Calculated properties

Crystal, Space group, Case, Method, Remark, Isotropic part of the ¹¹⁵In hyperfine interaction [MHz], b(¹¹⁵In) (A∥ = a + 2b) [MHz]
bixbyite In₂O₃, -, "indium vacancy defect adjacent to a fluorine dopant on an oxygen site, charge -1, spin 1/2, on the In site with 6 O at a mean 2.19 Å, about C1 symmetry, nucleus: In with 6 O at 2.11 to 2.27 Å, 2.27 Å from the atom with the most spin", HSE06, this charge is never the stable one; the isotropic part lacks core polarization, -60.6, -2.40
InGaZnO4, P2/m, "Mg on Zn's site next to Zn on Ga's site, Ga and Zn ordered in rows, charge 0, spin 1/2, about C1 symmetry, nucleus: In with 6 O at 2.16 to 2.21 Å, 4.61 Å from the atom with the most spin", DD-PBE0 on HSE06 geometries, the isotropic part lacks core polarization, -11.9, 0.45